WS2 doped to 10^20.7 cm⁻³ with niobium, grown at 1100 °C in 10^−4 bar of hydrogen with the anion chemical potential a fraction 0.75 of the way from the anion-poor to the anion-rich limit, and subsequently annealed at 675 °C / VASP (PBEsol) (remark: hydrogen from H2 or its compound with the anion, whichever gives it the lower chemical potential) / log10 of the holes per cm³ 20.70 / acceptor level 0.110 eV / log10 of the solubility per cm³ 20.90 / supersaturation -0.162 eV
GaSb with 12% AlSb, doped with 10^19.8 cm⁻³ Zn, grown at 700 °C with anion share 1 / HSE (33% exact exchange) defect energies in mass action / log10 of the holes per cm³ 19.79 / log10 of the solubility per cm³ 20.68 / supersaturation -0.406 eV
SiC (polytype 4H, dopant Sc, dopant concentration 10^16.1/cm³, growth temp. 2200 °C, anion share 1) / our DFT code (r2SCAN) / log10 of the holes per cm³ 14.71 / acceptor level 0.357 eV / log10 of the solubility per cm³ 18.37 / supersaturation -1.13 eV
ZnTe doped to 10^16 cm⁻³ with arsenic, grown at 1000 °C in 10^−1 bar of hydrogen with the anion chemical potential a fraction 0.3 of the way from the anion-poor to the anion-rich limit, and subsequently annealed at 500 °C / VASP (PBEsol) / log10 of the holes per cm³ 18.59 / acceptor level 0.0447 eV / log10 of the solubility per cm³ 20.43 / supersaturation -1.58 eV
GaAs, doped with 10^19.3 cm⁻³ Be, grown at 750 °C with anion share 0.6 / HSE (33% exact exchange) defect energies in mass action / log10 of the holes per cm³ 19.30 / log10 of the compensating charge per cm³ 14.97 / log10 of the solubility per cm³ 19.86 / supersaturation -0.241 eV
GaAs, doped with 10^19.25 cm⁻³ Zn, grown at 875 °C with anion share 0.5 and 10^−1 bar of hydrogen, annealed at 475 °C / HSE (33% exact exchange) defect energies in mass action / log10 of the holes per cm³ 19.25 / log10 of the compensating charge per cm³ 14.57
GaP:Be (10% GaAs, [Be] = 10^20.1 cm⁻³, growth temperature 1000 °C, anion share 0.6) / VASP (PBEsol with hybrid band edges) / log10 of the holes per cm³ 19.58 / supersaturation 0.113 eV
magnesium-doped GaP containing 30 mol% GaAs, with a dopant concentration of 10^18 cm⁻³, after growth in 10^−1 bar of hydrogen at 1000 °C and anion share 0.9 followed by annealing at 550 °C / our DFT code (r2SCAN) / log10 of the holes per cm³ 17.91 / acceptor level 0.0337 eV / log10 of the compensating charge per cm³ 15.66 / log10 of the solubility per cm³ 19.12 / supersaturation -0.470 eV